| formula | symmetry | system | theory | remark | electron band mass [m₀] |
|---|---|---|---|---|---|
| Cl8Li6Mn | Fm-3m, #225 | - | GGA-PBE | doubtful | 5.01 |
| AsGa2In2P3 | Amm2, #38 | - | DFT-LDA | - | 0.05 |
| In6SSe5 | Cm, #8 | - | r2SCAN+rVV10 | - | 0.12 |
| Cd6S3Se2Te | Cm, #8 | - | GGA-PBE | - | 0.08 |
| Al3Ga3P2As3Sb | Cm | - | r²SCAN | - | 0.21 |
| orthorhombic germanium(II) sulfide | Pnma, #62 | 2D sheet, N = 2 layers | GGA-PBE | - | 0.31 |
| Janus SSeSn | - | - | PBE+D3 | - | 0.32 |
| Ti2N2O | Cmc21 | - | r²SCAN | - | 0.91 |
| AlGaInO6Sc | R3, #146 | - | GGA-PBEsol | - | 0.33 |
| Li2NbO6Ta | R-3, #148 | - | GGA-PBE | - | 0.63 |
| YInAlGaO6 | R3 | - | GGA-PBE | - | 0.33 |
| Li2HfO3 | C2/c | - | GGA-PBE | - | 0.72 |
| In2SSe | P-3m1, #164 | - | DFT-LDA | doubtful: the gap is so narrow that the bands may be inverted | 0.07 |
| ZnSiN2 (zinc silicon nitride) | R3m, #160 | - | GGA-PBEsol | - | 0.22 |
| CdGa2O4 (cadmium gallium oxide) | R3m, #160 | - | WC | - | 0.20 |
| Ga2InN5Sc2 | Imm2, #44 | - | DFT-LDA | - | 0.34 |